Computed values

With r2SCAN, we obtain for Rb2ZnSi3O8 (P1) an E_f of -2.68 eV/atom.
With r2SCAN, we obtain for orthorhombic erbium rhodium silicide ErRh3Si2 (Imma) an E_f of -1.14 eV/atom.
Calculations on tetragonal intermetallic SrAgIn2Sn (I4mm) with r2SCAN yield an E_f of -0.43 eV/atom.
With r2SCAN, we obtain for tetragonal calcium palladium arsenide CaPd2As2 (P4/nmm) an E_f of -0.78 eV/atom.
With r2SCAN, we obtain for hexagonal titanium tantalum indium carbide TiTaInC (P-6m2) an E_f of -0.67 eV/atom.
Calculations on monoclinic rubidium rhodium uranium selenide Rb2Rh2USe6 (C2/m) with r²SCAN+rVV10 yield an E_f of -1.07 eV/atom.
With r²SCAN+rVV10, we obtain for AcUS4 (C2/c) an E_f of -1.91 eV/atom.
Calculations on Cu2ScS3 (C2/m) with r2SCAN yield an E_f of -1.00 eV/atom.
With r²SCAN+rVV10, we obtain for monoclinic cesium silver yttrium chloride CsAgYCl6 (C2) an E_f of -1.90 eV/atom.
Calculations on Tl3(SO4)F (P-43m) with r2SCAN yield an E_f of -1.46 eV/atom.
With r2SCAN, we obtain for orthorhombic intermetallic Y2Mg7 (Cmcm) an E_f of -0.09 eV/atom.
With r2SCAN, we obtain for monoclinic Ca3SiN3H (C2/c) an E_f of -1.25 eV/atom.